First-principles data

Nd2NiSb4 in P-4m2, #115 by r2SCAN (remark: 4f moments left out) -> total magnetic moment per atom 0.00 μ_B/atom
AgHg6F12 in R-3, #148 by r2SCAN -> total magnetic moment per atom 0.00 μ_B/atom
Sr2BiTaO6 in C2/m, #12 by r2SCAN -> total magnetic moment per atom 0.00 μ_B/atom
NiInSb in F-43m, #216 by LDA -> total magnetic moment per atom 0.00 μ_B/atom
layered perovskite Ca3Ti2O7 by HSE06+D3 -> total magnetic moment per atom 0.00 μ_B/atom
Sc4C2S in R-3m, #166 by r2SCAN (remark: the magnetic order is undecided) -> total magnetic moment per atom 0.05 μ_B/atom
silver sulfite in P21/c, #14 by r2SCAN -> total magnetic moment per atom 0.00 μ_B/atom
Ba3As2P in P-62m, #189 by r2SCAN -> total magnetic moment per atom 0.00 μ_B/atom